Calculated properties

Crystal & Symmetry & Method & Result \\
\hline
CBr3F3Si & C2/m & r2SCAN+D3(BJ) & mean electron mass 1.50 electron masses \\
GaNbCN & P-6m2 & r²SCAN & volume 10.6 Å³ per atom \\